Calculated properties

crystal & method & absolute strain in the barrier layer [%] \\
\hline
MgZnSe2/GaAs heterostructure with a cation-first interface and +0% strain in GaAs & DFT (PBEsol) & 2.16 \\
AlInAs2/Ge with a cation-terminated interface at +1% strain & DFT (PBEsol) & 2.54 \\